First-principles data

When B2 CsCl ((001)-plane biaxial strain: +1%) is calculated with LDA, the calculated bandgap energy is 4.95 eV. Experiment gives unstrained CsCl (CsCl type, Pm-3m) a band gap of 8.3 eV (mostly low-temperature values).
We ran r²SCAN on a sheet of VReS4 (+3% uniaxial strain along a shortest lattice vector) and found that its strain energy is 9.644 meV per atom and its uniaxial stress as force per unit width (positive for tension) is 3.567 N/m.